DFT results

compound	space group	system	functional	remark	low-temperature effective formation energy at exact stoichiometry [eV]
cubic scandium trialuminide (Al3Sc)	Pm-3m, #221	single additional Sc atom, having replaced one Al by kick-out, that Al pushed off its site	r²SCAN + dilute-defect thermodynamics	not checked against measurements; may not be converged with the cell's size	4.56
PdSi	Pnma	added Si atom, having taken the site of one Pd, which it pushed off	PBEsol + dilute-defect thermodynamics	not checked against measurements	2.70
orthorhombic zirconium monosilicide (ZrSi)	Cmcm, #63	single additional Zr atom, having replaced one Si by kick-out, that Si pushed off its site	PBEsol + dilute-defect thermodynamics	not checked against measurements; may not be converged with the cell's size	8.09
cubic Al3Li	Pm-3m, #221	single additional Al atom, having replaced one Li by kick-out, that Li pushed off its site	RPBE + dilute-defect thermodynamics	not checked against measurements; defects are too plentiful for the dilute model	2.20